First-principles data

Compound & Symmetry & lab value & Functional & Enthalpy of formation [eV/atom] \\
\hline
Hg2ZnS3 & Cmc21 & - & r2SCAN+rVV10 & -0.46 \\
NaSr2Nb2O7 & I4/mmm & - & r2SCAN meta-GGA & -2.96 \\
O8Se7TeZr8 & R3 & - & r2SCANh & -2.60 \\
Pd2Ti & I4/mmm & - & r2SCAN meta-GGA & -0.65 \\
LiSb2Te4 & R-3m & - & r2SCAN+rVV10 & -0.32 \\
O26Si4Sr3Ta6 & P-62m & - & HSE06 hybrid DFT & -3.06 \\
Be2MgN2 & P-3m1 & - & r2SCAN+rVV10 & -1.26 \\
bismuth copper oxyselenide & P4/nmm & - & r2SCAN meta-GGA & -0.72 \\
Pd4Sc3 & R-3 & - & r2SCAN meta-GGA & -0.92 \\
C4Ta5Ti & C2/m & - & r2SCAN meta-GGA & -0.70 \\
beta-gallium(III) oxide & C2/m & formation enthalpy = -1089 kJ/mol (298.15 K) & r2SCAN+rVV10 & -2.15 \\
iron orthosilicate & Pnma & formation enthalpy = -343.7 kcal/mol (298 K) & r2SCAN+U & -2.20 \\
As8Ga31MoSb24 & Cm & - & r2SCAN+rVV10 & -0.21 \\
Ba10Bi4O3 & I4/mmm & - & r2SCAN+rVV10 & -1.74 \\
Al16Fe3Y4 & P4/mmm & - & r2SCAN meta-GGA & -0.38 \\
BeNa6O4 & P63mc & - & r2SCAN+rVV10 & -1.70 \\